* high-temperature clinoenstatite (magnesium metasilicate) (C2/c), +1.5% isotropic strain within the (001) plane: HSE06@PBE calculated energy gap 6.26 eV; vs experiment: unstrained MgSiO3 (enstatite, Pbca): band gap = 8.8 eV (300 K, normal-incidence specular reflectance)